| Crystal | Symmetry | System | Functional | Result |
|---|---|---|---|---|
| monoclinic SnPbGe4S2Te4 | Cm, No. 8 | biaxially strained by +1.5% in the (001) plane | PBEsol | softest optical mode frequency at q = 0 (negative if unstable) 39.93 cm-1 |
| Sc2NiIn | P4/mmm | - | PBEsol | bulk modulus 93 GPa |
| trigonal InGaP2 | P3m1, No. 156 | - | SCAN | volume per atom 22.8 Å³ per atom |
| tetragonal RuPt4 | I4/m, No. 87 | - | MACE-MPA-0 (machine-learned potential) | formation energy 0.00 eV/atom |